We ran r2SCAN on SrLiSb (P6$_{3}$/mmc) and found that its elastic Debye temperature is 285.0 K.
We ran r2SCAN on PdGe2 (Cmce) and found that its elastic Debye temperature is 263.5 K.
We ran PBEsol on Y$_{4}$SnPTe$_{2}$ (Imma) and found that its elastic Debye temperature is 291.1 K.
We ran PBEsol on Cs$_{2}$BaZn$_{2}$Te$_{4}$ (C2/m) and found that its elastic Debye temperature is 142.7 K.
When Zn6TeS5 (P31m) is calculated with LDA, the elastic Debye temperature is 314.8 K.
We ran HSE06 on MnCoC$_{2}$ (Amm2) (pressure: 6 GPa) and found that its elastic Debye temperature is 682.9 K.
When ScYAl2O6 (P-3m1) is calculated with PBEsol, the elastic Debye temperature is 701.0 K.
When ZnNi$_{5}$ (P6/mmm) is calculated with PET-OMat-S (machine-learned potential), the elastic Debye temperature is 415.8 K.